{"formula": "polar orthorhombic (Pca21) HfO2 with La on 3.12% of the cation sites, Sc on 3.12% of the cation sites and compensating vacancies on 1.56% of the O sites", "case": "stress-free, one quasi-random Hf30LaScO63 cell, uniform polarization reversal with oxygen crossing the cation planes, through Pbcm", "xc": "DFT (PBEsol)", "remark": "not checked against measurements", "switching barrier [meV per formula unit]": 157.6, "energy of the reversed state relative to the start, with the dopants left in place [meV per formula unit]": -2.2, "spontaneous polarization (half the charge switched along c) [μC/cm²]": 66.4}
{"formula": "a free-standing (101) film of 6 cation layers cut from rutile (P42/mnm) GeO2", "case": "2×1 cell, with 5 H2O taken up on each face per 46 Å² cell", "xc": "r2SCAN+rVV10", "remark": "this method missed its lab check", "surface energy (mean of both faces, relative to the crystal and free H2O at 0 K) [J/m2]": -0.65, "energy change from the bare film (per H2O taken up, negative if favorable) [eV]": -1.569}
{"formula": "gas-phase dissociative ionization e⁻ + acnac → CH3C(O)CHC(CH3)NCH2⁺ + H + 2 e⁻", "case": "parent molecule: the neutral radical of the 4-methylamino-3-penten-2-onato ligand", "xc": "ωB97M-V//ωB97X-D3(BJ)", "remark": "not checked against measurements", "thermochemical threshold energy at 0 K [eV]": 9.97}
{"formula": "aqueous conversion of [YCl(OH)(H2O)6]⁺ (dodecahedral, singlet) to [YCl(OH)(H2O)4]⁺ (octahedral, singlet)", "case": "atom balance closed with H2O(liq)", "xc": "ωB97M-V/SMD//B3LYP-D4 with no outer waters", "remark": "not checked against measurements", "standard Gibbs energy change at 25 °C [kJ/mol]": 5.7}
{"formula": "gaseous Sb(NMe2)2", "case": "name: bis(dimethylamido)antimony", "xc": "ωB97M-V without VV10//ωB97X-D3(BJ)", "remark": "not checked against measurements", "mean static electronic polarizability [Å³]": 17.7}
{"formula": "isolated Cu adatom on a pseudomorphic Ir monolayer on Rh(111)", "xc": "transition-state theory on RPBE with PBEsol's prefactor", "remark": "not checked against measurements; the added element's arrangement is assumed; only a scale, as the barrier is under 3 kT", "rate per path of hopping in the easiest direction (250 °C) [s⁻¹]": 1.2e+11, "rate per path of hopping in the easiest direction (400 °C) [s⁻¹]": 2.3e+11}
{"formula": "TiSi2", "sg": "Fddd", "case": "free-standing 0.85 nm thick (001) film, with a the shortest axis and c the longest, 4 atomic layers", "xc": "DFT (r2SCAN)", "remark": "not checked against measurements", "excess energy over the bulk crystal (0 K) [eV/atom]": 0.416, "excess energy per nominal surface area (0 K) [J/m²]": 2.03}
{"formula": "Ir(acac)2 adsorbed on Al/Ir-terminated IrAl(110)", "case": "acac: acetylacetonate", "xc": "RPBE//rev-vdW-DF2", "remark": "the same calculation in rev-vdW-DF2 missed its lab check", "formation energy (against Ir(s), CH4(g), H2O(g) and H2(g)) [eV]": 14.39}
{"formula": "a-InZnO (In:Zn = 1:2)", "case": "Zn atom (neighbours O at 1.90, 1.97 and 2.02 Å; H at 1.72 Å; nearest metal Zn at 2.75 Å; 1.72 Å from the defect) at an O vacancy holding one H (charge -1; as H on metal; the missing O was bonded to 1 In and 2 Zn; nearest metals Zn at 1.8 Å, Zn at 2.0 Å, In at 2.2 Å, In at 3.2 Å and Zn at 3.3 Å)", "xc": "HSE06 ΔSCF on r2SCAN geometries", "remark": "not checked against measurements; a learned potential made the glass; it may ionize in a larger cell; metals trap two of the electrons, and in HSE06 such forms are almost never as stable as charge +1; without the cell's charged background, about 0.2 eV higher per unit of positive charge", "core-level Zn 2p binding-energy shift (relative to its element's mean in the defect-free film) [eV]": 0.22}
{"formula": "aqueous cleavage of the Si-O bond of Si(OH)3-OH by HF2⁻ with NH4⁺", "case": "extra explicit H2O: 3, etchant: 1 mol/L, preassociated, mechanism: associative", "xc": "PBE0-D3(BJ)/SMD//B3LYP-D4", "remark": "this method missed its lab check; the change with temperature is unreliable", "log10 of the Eyring rate per bond in s⁻¹ (80 °C, 1 mol/L of preassociated etchant)": 4.3}
{"formula": "GaN", "case": "titanium at an interstitial site, charge +1, spin 3/2, about C3v symmetry, nucleus: Ti with 6 N at 2.18 to 2.38 Å and 6 Ga at 2.34 to 2.56 Å, part of the defect and with the most spin", "xc": "r2SCAN on HSE06 geometries", "remark": "the ground state is unsure", "net spin on the atom (in its Voronoi cell) [electrons]": 1.831}
{"formula": "H₂O on clean TiN(100)", "case": "non-dissociative adsorption, θ = 0.86 nm⁻²", "xc": "r2SCAN+rVV10", "remark": "this method missed its lab check", "adsorption energy (negative if bound) [eV]": -0.72}